{"formula": "NbOI2-type monolayer of NbOClI (Cl above, I below)", "case": "in a form with the cell's two metals shifted opposite ways, on its own relaxed lattice", "xc": "r²SCAN", "remark": "not checked against measurements", "relative energy vs. the polar state [meV per 8-atom cell]": 1.93}
{"formula": "an NbOI2-type monolayer of NbOFCl (F above, Cl below)", "case": "lowest form kept from a search in a 1×2 cell, on the polar form's lattice, space group P1", "xc": "r²SCAN+rVV10", "remark": "not checked against measurements; only roughly relaxed, and may have returned to the polar or another known form", "relative energy vs. the polar state [meV per 8-atom cell]": -1, "magnitude of the dipole potential step across it [V]": 0.98, "thickness measured from the bottom atomic plane to the top atomic plane [Å]": 3.51}
{"formula": "two-dimensional TiOCl2 monolayer with the NbOI2-type lattice", "case": "undistorted form, cell fixed to the polar phase", "xc": "r²SCAN+rVV10", "remark": "not checked against measurements", "relative energy vs. the polar state [meV per 8-atom cell]": 221.78}
{"formula": "two-dimensional TiOBr2 monolayer with the NbOI2-type lattice", "case": "paraelectric phase, fully relaxed", "xc": "r²SCAN", "remark": "not checked against measurements", "relative energy vs. the polar state [meV per 8-atom cell]": 113.66}